Computed values

compound; symmetry; case; theory; strong optical absorption onset E_onset at 10 μm⁻¹ [eV]; reflectance R at λ = 589 nm [%]; n(589 nm); extinction coefficient k at 589 nm; n(193 nm); extinction coefficient k at 193 nm; observed
CuAu-ordered CuInS2; P-4m2; -1.6% biaxial strain in the (001) plane; hybrid DFT (HSE06); 2.985; 19.87; 2.598; 0.154; 2.437; 1.337; unstrained CuInS2 (chalcopyrite, I-42d): refractive index 2.6